Calculated properties

Compound & Space group & System & Method & Remark & WF [eV] \\
\hline
Ir₂RhAl₈ & Immm & (001) facet, 11.4 Å thick & DFT-r2SCAN & - & 4.66 \\
Mo3Pd2N & P4132 & (001) surface, 5.1 Å film & DFT-HSE06 & - & 4.27 \\
W₂Co & I4/mcm & (101) facet, 9.2 Å thick & SCAN+rVV10 & - & 4.82 \\
ScRhCoIn & F4̄3m & (110) facet, 4.4 Å thick & DFT-r2SCAN & - & 3.93 \\
Ta₆Nb & R3̄ & (112̄0) facet, 12.3 Å thick & r2SCAN+SOC & - & 4.21 \\
SrPtSb & P6̄m2 & (112̄0) facet, 6.8 Å thick & MS-B86bl & - & 3.60 \\
MnNiSe2 & P-3m1 & (10-10) surface, 12.6 Å film & DFT-r2SCAN & - & 5.35 \\
Pd3Au4 & Immm & (010) surface, 9.8 Å film & r2SCAN+SOC & - & 5.15 \\
AuAg₆Zn₂ & - & (110) film, thickness: approx. 11 Å, indexing: ordered cell, substitution: Pd for outermost Ag & DFT-r2SCAN & doubtful: the cells may differ in a second way, such as a distortion that only some of them made, so their differences needn't come from the stated change & 4.63 \\
NbCu₂ & P6/mmm & (112̄0) facet, 10.6 Å thick & DFT-HSE06 & doubtful & 4.56 \\
FePd₂Cu & - & (100) film, thickness ≈ 8 Å, indexed as {110} in the underlying tetragonal cell & DFT-r2SCAN & - & 4.56 \\
V₂CGe & P6₃/mmc & (112̄0) facet, 5.9 Å thick & DFT-r2SCAN & - & 4.18 \\
SnGeTe₃ & Ima2 & (010) facet, 12.6 Å thick & DFT (LDA) & - & 4.75 \\
NbPd₃Zn₂ & P4/mmm & (110) facet, 6.0 Å thick & DFT-HSE06 & - & 4.34 \\
La₂AuGe & Fm3̄m & (110) facet, 7.9 Å thick & DFT-HSE06 & - & 3.12 \\
La5YSb6 & C2/m & (010) surface, 6.8 Å film & DFT-HSE06 & - & 3.60 \\
Fe₂MnGeN & I4/mcm & (100) facet, 5.1 Å thick & DFT-HSE06 & not the ground state; doubtful & 3.61 \\
Ca₂PtAu & Amm2 & (010) facet, 5.8 Å thick & HSE12s & - & 3.07 \\
In₂GaTe₃ & C2/m & (100) facet, 19.2 Å thick & DFT-r2SCAN & - & 4.45 \\
Ga8Sn & I4/mmm & (101) surface, 8.0 Å film & rVV10 & - & 4.29 \\
ZrTi₄Mn & C2/m & (110) facet, 7.8 Å thick & DFT (LDA) & doubtful: the cells may differ in a second way, such as a distortion that only some of them made, so their differences needn't come from the stated change & 3.93 \\
Au₆Cu₅In & - & (001) film, film thickness ~13 Å, {110}-oriented with respect to the parent cubic axes, Ag in place of the outermost Au & DFT-PBEsol & - & 4.78 \\
CaLaNiCu & Amm2 & (110) surface, 4.3 Å film & DFT-r2SCAN & - & 2.60 \\
Ti₂CrZn & P4/mmm & (110) facet, 10.8 Å thick & r2SCAN+rVV10 & - & 4.56 \\